DFT results

PBEsol on r2SCAN+rVV10 geometries run on free-standing Hf0.5Zr0.5O2 slab (parent phase: tetragonal P42/nmc, orientation: (101), cation layers: 5), indices based on a 3.6 × 3.6 × 5.2 Å unit cell, layered Hf/Zr ordering, bare surfaces (remark: not checked against measurements; it may have no barrier to the lower form; only metastable) finished: surface energy (mean of both faces) = 1.22 J/m², E − E(bulk monoclinic P21/c) = 449.1 meV per cation, magnitude of the vacuum-level step across the film = 0.02 eV